Calculations on the (100) Mg₂Ir₅AlB₂ surface (space group P4/mbm) (slab: large) with DFT (r2SCAN) yield an adsorption energy of CO by r2SCAN of -2.91 eV.
With DFT (r2SCAN), we obtain for the (10-12) surface of Zr2NbC3 (space group P-3m1) (slab: large) an adsorption energy of CO by r2SCAN of -1.454 eV.
With DFT (r2SCAN), we obtain for the (0001) surface of SmPt2Cu3 (space group P6/mmm) (slab: large) an adsorption energy of CO by r2SCAN of -1.616 eV.
Calculations on the (111) fcc platinum surface (slab: large) with DFT (r2SCAN) yield an adsorption energy of CO by r2SCAN of -1.911 eV.